Computed values

rhombohedral CdSiAs₂ (R3m) by PET-MAD-S 1.6 (machine-learned potential) -> lowest optical phonon at the zone centre (negative if imaginary) 53.74 cm⁻¹
orthorhombic AsTaO₄ (Cmmm), at 4.5 GPa by HSE06@PBE -> theoretical smallest direct gap 1.958 eV
rhombohedral CoNiTi₂O₆ (R3) by PBE -> net moment 0.50 μB/atom
Sb₂Te₃, 2D sheet by PBEsol -> theoretical smallest direct gap 0.942 eV